DD-PBE0 on HSE06 geometries gives the point defect Cd_Ge in diamond-cubic germanium (space group #227) (at the measured lattice, charge 0, spin 1, about C3v symmetry, nucleus: Ge with 4 Ge at 2.45 Å, 6.12 Å from the atom with the most spin, mean of 6 alike) (remark: probably depends on the cell's size; sensitive to the k-mesh; the isotropic part lacks core polarization) an isotropic ⁷³Ge hyperfine constant of -0.18 MHz and a ⁷³Ge anisotropic hf coupling A_aniso (A∥ = A_iso + 2A_aniso) of -0.57 MHz.